r²SCAN+U gives FeCo$_3$O$_8$ [Cc] a rms displacement along one axis at 298 K (Co) of 0.058 Å, a rms displacement along one axis at 298 K (Fe) of 0.064 Å and a rms displacement along one axis at 298 K (O) of 0.072 Å.
r²SCAN+rVV10 gives AlLiP$_2$S$_6$ [C2/c] a rms displacement along one axis at 298 K (Li) of 0.168 Å, a rms displacement along one axis at 298 K (Al) of 0.105 Å, a rms displacement along one axis at 298 K (P) of 0.096 Å and a rms displacement along one axis at 298 K (S) of 0.110 Å.
DFT (r2SCAN) predicts that CrMn$_2$Se$_3$S [Cm] has a rms displacement along one axis at 298 K (Mn) of 0.105 Å, a rms displacement along one axis at 298 K (Cr) of 0.088 Å, a rms displacement along one axis at 298 K (Se) of 0.093 Å and a rms displacement along one axis at 298 K (S) of 0.098 Å.
r²SCAN+U predicts that B4Mn3O12Y [R3] has a rms displacement along one axis at 298 K (Y) of 0.072 Å, a rms displacement along one axis at 298 K (Mn) of 0.065 Å, a rms displacement along one axis at 298 K (B) of 0.074 Å and a rms displacement along one axis at 298 K (O) of 0.086 Å.
DFT (r2SCAN) gives ScAs3O9 [Cc] a rms displacement along one axis at 298 K (Sc) of 0.087 Å, a rms displacement along one axis at 298 K (As) of 0.087 Å and a rms displacement along one axis at 298 K (O) of 0.120 Å.
DFT (r2SCAN) predicts that VSrTlO$_4$ [P2$_1$2$_1$2$_1$] has a rms displacement along one axis at 298 K (Tl) of 0.120 Å, a rms displacement along one axis at 298 K (Sr) of 0.095 Å, a rms displacement along one axis at 298 K (V) of 0.080 Å and a rms displacement along one axis at 298 K (O) of 0.115 Å.
r²SCAN+rVV10 gives Al$_4$CdSb$_4$S [R3m] a rms displacement along one axis at 298 K (Cd) of 0.131 Å, a rms displacement along one axis at 298 K (Al) of 0.110 Å, a rms displacement along one axis at 298 K (Sb) of 0.105 Å and a rms displacement along one axis at 298 K (S) of 0.110 Å.
r²SCAN+U predicts that V$_2$TaMgO$_6$ [P1] has a rms displacement along one axis at 298 K (Mg) of 0.072 Å, a rms displacement along one axis at 298 K (Ta) of 0.058 Å, a rms displacement along one axis at 298 K (V) of 0.061 Å and a rms displacement along one axis at 298 K (O) of 0.071 Å.